DFT results

Within r²SCAN+rVV10 with HSE06 band edges, an iridium dopant on a cadmium site (Ir_Cd) in cadmoselite (CdSe) is found to have a lowest stable charge state q of 0.00 e.